amorphous Si₀.₉₅Zr₀.₀₅O₀.₆₃₃N₀.₉₁₁; r²SCAN+rVV10 (remark: a learned potential made the glass); harmonic heat capacity at 100 K: 0.185 kJ/(kg K); harmonic heat capacity at 150 K: 0.329 kJ/(kg K); harmonic heat capacity at 200 K: 0.459 kJ/(kg K); harmonic heat capacity at 250 K: 0.573 kJ/(kg K); harmonic heat capacity at 300 K: 0.669 kJ/(kg K); harmonic heat capacity at 400 K: 0.814 kJ/(kg K)
amorphous Ge₃₉Te₃₂Se₂₉ (at.%); r²SCAN+rVV10 (remark: a learned potential made the glass); harmonic heat capacity at 100 K: 0.199 kJ/(kg K); harmonic heat capacity at 150 K: 0.231 kJ/(kg K); harmonic heat capacity at 200 K: 0.247 kJ/(kg K); harmonic heat capacity at 250 K: 0.255 kJ/(kg K); harmonic heat capacity at 300 K: 0.259 kJ/(kg K); harmonic heat capacity at 400 K: 0.264 kJ/(kg K)
amorphous B75H25 at 1.286 g/cm³; r²SCAN+rVV10 (remark: a learned potential made the glass); harmonic heat capacity at 500 K: 2.00 kJ/(kg K); harmonic heat capacity at 600 K: 2.20 kJ/(kg K)
amorphous (HfO₂)₀.₆₅(TiO₂)₀.₃₅; r²SCAN+rVV10 (remark: a learned potential made the glass); harmonic heat capacity at 100 K: 0.133 kJ/(kg K); harmonic heat capacity at 150 K: 0.205 kJ/(kg K); harmonic heat capacity at 200 K: 0.263 kJ/(kg K); harmonic heat capacity at 250 K: 0.306 kJ/(kg K); harmonic heat capacity at 300 K: 0.338 kJ/(kg K); harmonic heat capacity at 400 K: 0.379 kJ/(kg K)
amorphous Si65Al23Ba12 oxynitride with 19% N; r²SCAN+rVV10 (remark: a learned potential made the glass); harmonic heat capacity at 100 K: 0.220 kJ/(kg K); harmonic heat capacity at 150 K: 0.343 kJ/(kg K); harmonic heat capacity at 200 K: 0.448 kJ/(kg K); harmonic heat capacity at 250 K: 0.536 kJ/(kg K); harmonic heat capacity at 300 K: 0.609 kJ/(kg K); harmonic heat capacity at 400 K: 0.719 kJ/(kg K)
amorphous (HfO₂)₀.₇₁(TiO₂)₀.₂₉; r²SCAN+rVV10 (remark: a learned potential made the glass); harmonic heat capacity at 100 K: 0.130 kJ/(kg K); harmonic heat capacity at 150 K: 0.198 kJ/(kg K); harmonic heat capacity at 200 K: 0.252 kJ/(kg K); harmonic heat capacity at 250 K: 0.293 kJ/(kg K); harmonic heat capacity at 300 K: 0.323 kJ/(kg K); harmonic heat capacity at 400 K: 0.362 kJ/(kg K)
amorphous (In₂O₃)₀.₈₀₂(SiO₂)₀.₁₉₈; r²SCAN+rVV10 (remark: a learned potential made the glass); harmonic heat capacity at 100 K: 0.171 kJ/(kg K); harmonic heat capacity at 150 K: 0.247 kJ/(kg K); harmonic heat capacity at 200 K: 0.304 kJ/(kg K); harmonic heat capacity at 250 K: 0.346 kJ/(kg K); harmonic heat capacity at 300 K: 0.377 kJ/(kg K); harmonic heat capacity at 400 K: 0.416 kJ/(kg K)
amorphous Ta56Nb30Bi14 oxide; r²SCAN+rVV10 (remark: a learned potential made the glass); harmonic heat capacity at 100 K: 0.142 kJ/(kg K); harmonic heat capacity at 150 K: 0.205 kJ/(kg K); harmonic heat capacity at 200 K: 0.255 kJ/(kg K); harmonic heat capacity at 250 K: 0.292 kJ/(kg K); harmonic heat capacity at 300 K: 0.319 kJ/(kg K); harmonic heat capacity at 400 K: 0.356 kJ/(kg K)
amorphous (SiO₂)₀.₇₃₉(BaO)₀.₁₇₄(Al₂O₃)₀.₀₅₄(P₂O₅)₀.₀₃₃; r²SCAN+rVV10 (remark: a learned potential made the glass); harmonic heat capacity at 500 K: 0.756 kJ/(kg K); harmonic heat capacity at 600 K: 0.802 kJ/(kg K)
amorphous Hf₀.₇₆Si₀.₁₇Al₀.₀₇O₀.₇₈₆N₀.₇₈₆; r²SCAN+rVV10 (remark: a learned potential made the glass); harmonic heat capacity at 500 K: 0.335 kJ/(kg K); harmonic heat capacity at 600 K: 0.349 kJ/(kg K)
amorphous La54Hf46 oxynitride with 33% N; r²SCAN+rVV10 (remark: a learned potential made the glass); harmonic heat capacity at 100 K: 0.139 kJ/(kg K); harmonic heat capacity at 150 K: 0.193 kJ/(kg K); harmonic heat capacity at 200 K: 0.233 kJ/(kg K); harmonic heat capacity at 250 K: 0.260 kJ/(kg K); harmonic heat capacity at 300 K: 0.280 kJ/(kg K); harmonic heat capacity at 400 K: 0.304 kJ/(kg K)
amorphous (Al₂O₃)₀.₂₉(HfO₂)₀.₅₅₁(La₂O₃)₀.₁₅₉; r²SCAN+rVV10 (remark: a learned potential made the glass); harmonic heat capacity at 100 K: 0.145 kJ/(kg K); harmonic heat capacity at 150 K: 0.220 kJ/(kg K); harmonic heat capacity at 200 K: 0.280 kJ/(kg K); harmonic heat capacity at 250 K: 0.327 kJ/(kg K); harmonic heat capacity at 300 K: 0.362 kJ/(kg K); harmonic heat capacity at 400 K: 0.407 kJ/(kg K)
Fe₅₈Zr₁₁Mo₅B₂₆ glass (at.%); r2SCAN (remark: a learned potential made the glass); harmonic heat capacity at 100 K: 0.214 kJ/(kg K); harmonic heat capacity at 150 K: 0.304 kJ/(kg K); harmonic heat capacity at 200 K: 0.360 kJ/(kg K); harmonic heat capacity at 250 K: 0.397 kJ/(kg K); harmonic heat capacity at 300 K: 0.421 kJ/(kg K); harmonic heat capacity at 400 K: 0.451 kJ/(kg K)
amorphous Al45Si30Y25 oxide; r²SCAN+rVV10 (remark: a learned potential made the glass); harmonic heat capacity at 500 K: 0.795 kJ/(kg K); harmonic heat capacity at 600 K: 0.836 kJ/(kg K)
amorphous Si₀.₈B₀.₂O₀.₄₃₈N₀.₉₇₅; r²SCAN+rVV10 (remark: a learned potential made the glass); harmonic heat capacity at 500 K: 1.00 kJ/(kg K); harmonic heat capacity at 600 K: 1.08 kJ/(kg K)
amorphous Ge₂₆Te₁₈Se₅₆ (at.%); r²SCAN+rVV10 (remark: a learned potential made the glass); harmonic heat capacity at 100 K: 0.203 kJ/(kg K); harmonic heat capacity at 150 K: 0.240 kJ/(kg K); harmonic heat capacity at 200 K: 0.259 kJ/(kg K); harmonic heat capacity at 250 K: 0.269 kJ/(kg K); harmonic heat capacity at 300 K: 0.275 kJ/(kg K); harmonic heat capacity at 400 K: 0.281 kJ/(kg K)